Calculated properties

When the band of the O-H stretch of hydrogen-bonded OH bonded to Si (the 3rd highest in wavenumber of 3 such; one mode per cell) at the reacting site after the step O-H* + Hf(NEtMe)4 → O-Hf(NEtMe)3* + HNEtMe on amorphous SiO2 surface with 4.1 OH groups per nm² (cell covering 1.5 square nanometres) is calculated with r2SCAN+rVV10 (remark: one small patch, and a learned potential made the glass; the product may have lower forms), the average length of the stretching bonds is 1.032 angstrom, the bond-projected interatomic force constant in Cartesian coordinates is 22.6 eV/Å² and the d(H···N) is 1.63 angstrom.
When a Ga atom (bonded to 4 O at 1.84 to 1.88 Å) in low-density amorphous structure of InGaZnO4 at 4.75 grams per cubic centimetre (defect-free quenched configuration #8) is calculated with HSE06 on r2SCAN geometries (remark: such values missed their lab check; a learned potential made the glass), the ⁷¹Ga quadrupolar coupling constant C_Q is -9.2 MHz.
When electron-impact dissociative attachment of NbOBr3 gas forming NbBr3 and O⁻ is calculated with PBE0-D3(BJ)//ωB97X-D3(BJ) (remark: not checked against measurements), the E_th (thermochemical, 0 K) is 5.90 eV.
We ran PBE0-D3(BJ)//ωB97X-D3(BJ) on the gas-phase electron-impact dissociative ionization e + CHF=CF → CHFC⁺ + F + 2e (parent molecule: 1,2-difluorovinyl radical) (remark: not checked against measurements) and found that its E_th (thermochemical, 0 K) is 15.50 eV.
When tricarbonyl(2,3-dimethylbutadiene)ruthenium adsorbed on bare Mo(110) (intact molecule, surface coverage 0.89 nm^-2) is calculated with r2SCAN+rVV10 (remark: at best metastable, as a reacted form is lower in r2SCAN+rVV10), the E_def(surface) is 0.81 eV, the adsorbate strain energy (distortion/interaction analysis) is 4.88 eV, the ΔE_int of the deformed adsorbate and slab is -11.30 eV and the E_c^nl contribution to E_ads is -1.09 eV.
We ran r2SCAN+rVV10 on SiMe3(OH) adsorbed on bare Cu(111) (intact molecule, surface coverage 1.14 nm^-2) and found that its q_ads (Bader, net) is -0.02 e and its ΔWF on adsorption is -1.10 eV.
We ran r2SCAN+rVV10 on a short-circuited RhAl(110)/wurtzite GaN(0001)/RhAl(110) capacitor (8-cation-layer film, RhAl electrodes (CsCl structure) strained to the film's lattice, monodomain, sharp interfaces) (remark: not checked against measurements) and found that its average out-of-plane polar cation–anion displacement in the bulk is 0.64 angstrom.
When the reaction GeH3* → GeH2* + H* (decomposition of an adsorbed fragment; the group's H moves to a surface Ge atom that is three or more bonds from its site, and its Ge atom bonds to a surface Ge atom that is two bonds from its site) at the two atoms of one dimer (Ge-GeH3 and Ge-H) on otherwise clean 1 ML Ge/Si(001)-(2×1) (cell cross-section 2.36 nm² parallel to the surface) is calculated with RPBE//r2SCAN+rVV10 (remark: r2SCAN+rVV10 missed its lab check on barriers; a state with two lone dangling bonds may have a lower, spin-polarized form), the activation barrier is 1.32 eV and the barrier for the reverse reaction is 0.94 eV.